r²SCAN predicts that an O atom (bonded to 2 Ga and 1 Zn; 2.65 Å from the defect) at an O vacancy (charge 0; the missing O was bonded to 2 Ga and 1 Zn; nearest metals Ga at 1.6 Å, Ga at 1.7 Å, Zn at 2.6 Å, Ga at 3.3 Å and Zn at 3.5 Å) in amorphous InGaZnO4 of low density (5.24 g/cm³) (remark: such values missed their lab check; a learned potential made the glass; the sign means little, as η is near 1) has a ¹⁷O quadrupolar coupling constant C_Q of -4.37 MHz and an EFG asymmetry parameter η of 0.90.